DFT results

Q: What does PBEsol+DMFT give for orthorhombic MnRhP (001) in No. 62 (7.0 Å thick film)?
A: The largest long-lived d-shell local moment in the paramagnetic state is 3.545 Bohr magnetons and the largest instantaneous d-shell magnetic moment is 3.692 Bohr magnetons.

Task: estimate the rVV10+SOC result for monoclinic La$_2$Ru$_2$Ir$_2$As$_3$P in No. 5.
Answer: density of states N(E) averaged over approximately E$_F$ ± 0.4 eV 0.588 states/eV per atom

Task: estimate the r²SCAN+SOC result for Pt substituting for Ga in wurtzite GaAs in P63mc (6.25% Pt).
Answer: theoretical maximum gap around the Fermi energy 0.243 eV and theoretical ε(lowest unoccupied) − ε(highest occupied) 0.000 eV
In the lab, undoped GaAs (phase not stated) shows a band gap of 1.42 eV (298 K, direct, intrinsic).

Q: What does PET-MAD-S 1.6 (machine-learned potential) give for tetragonal Sc$_2$Cu$_2$Sn in No. 127?
A: The minimum optical phonon frequency ω$_{min}$ at the Γ point (imaginary modes negative) is 86.97 1/cm.

Task: estimate the DFT-r2SCAN result for neutral interstitial Ge in orthorhombic Ba$_3$Ge$_2$Si$_2$ in No. 71 (35 atoms per supercell).
Answer: density of states N(E) averaged over approximately E$_F$ ± 0.4 eV 0.416 states/eV per atom

Task: estimate the DFT-HSE06 result for tetragonal ordered Zr$_{0.5}$Ti$_{0.5}$Pd in No. 123.
Answer: V/N 17.0 A^3/atom

Q: What does DFT-PBEsol give for monoclinic Al$_6$PAs$_5$ (010) in No. 8 (18.0 Å thick film)?
A: The ionisation energy is 5.40 eV.

Q: What does DFT-PBEsol give for the (010) surface of Mg2Y3Au3Zn in Amm2 (6.5 Å film)?
A: The E$_{vac}$ − E$_F$ is 3.31 eV.